Calculated properties

formula & space group & system & method & remark & result \\
\hline
a single Ru adatom on Cu(111) with Ta in a quarter of its top layer & - & - & r²SCAN+rVV10 & this method missed its lab check on metal adatoms; the adatom is metastable, as it's lower once it enters or rearranges the surface; the added element's arrangement is assumed & E_ads (vs. isolated atom, negative = bound) -5.315 eV \\
bare C54-phase TiSi₂(001) & - & surface Ti atom (bonded to 8 Si, and to F of the adsorbate; 0.1 Å above the adsorbate-free surface's top heavy atom) beside reacted WF6 (split into F4W (on Si and Ti), F (on Si and Ti) and F (on Ti)), adsorbed at a surface density of 0.64 × 10¹⁴ per cm² & r²SCAN on r²SCAN+rVV10 geometries & the thin slab distorts; the surface is metastable, as it has a lower form; other products may be lower & Ti Bader charge (ground state) 1.39 e; Bader charge of Ti with the core hole (hole charge included) 0.99 e \\
Al/Ir-terminated IrAl(110) with adsorbed cyclo-C(CHCH₂)CHCHCHCH & - & - & rev-vdW-DF2 & - & d_min(C–Ir), adsorbate C to surface Ir 2.21 angstrom; d_min(C–Al), adsorbate C to surface Al 2.34 angstrom; r_max(C–C), adsorbate-internal bonds 1.51 angstrom \\
elemental ruthenium & P6₃/mmc, #194 & C interstitial migration & PBEsol on rescaled r²SCAN geometries & the same calculation in r2SCAN missed its lab check on diffusivities & migration barrier for 3D diffusion without ZPE correction 1.70 eV; migration energy E_m for three-dimensional diffusion including r2SCAN ZPE 1.68 eV \\
isolated neutral Y–Nb atom pair & - & for the lowest-energy unrestricted determinant found & scalar-relativistic PBE0 & the basis may hold a barely bound electron too tightly; unlike r2SCAN's & number of spin-up minus spin-down electrons with the atoms 0.35 Å apart 2 \\
amorphous In-Zn mixed oxide with a molar In-to-Zn ratio of 5:1 & - & O atom (bonded to 5 In; 3.96 Å from the defect) at interstitial H (charge +1; as a hydroxyl; nearest metals In at 2.6 Å, In at 2.7 Å, In at 2.7 Å, In at 2.8 Å and In at 3.0 Å) & r2SCAN meta-GGA & not checked against measurements; a learned potential made the glass; without the cell's charged background, about 0.2 eV higher per unit of positive charge; with the core hole its sign may differ & initial-state O 1s binding energy relative to the average for oxygen in the defect-free film 0.05 eV; O 1s binding energy shift without final-state effects, relative to the same atom in the absence of the defect 0.04 eV \\
(1 1 1) antiphase boundary with Os excess and displacement vector 1/2[1 1̄ 1] in CsCl-structured OsAl & - & - & PBEsol + spin-orbit coupling + Landauer transport & the same calculation in r2SCAN missed its lab check on pure metals' clean boundaries & RA product 3.08 fΩ m²; electron reflection coefficient R (mean) 79.2 %; Landauer conductance per unit area 0.2575 ×10¹⁵ S/m² \\
restructured clean β-Ga₂O₃(010) after O-to-F exchange of 5.1 O nm⁻² at 2 F per O removed & - & removal of one surface atom as GaF3(g), simulation cell with a 1.37 nm² cross-section parallel to the surface & RPBE//r²SCAN+rVV10 & not checked against measurements; a rebuilt layer, which a real surface needn't reach; an upper bound & energy required for removal at the least strongly held site found, any ligands being taken from the surface 1.98 eV \\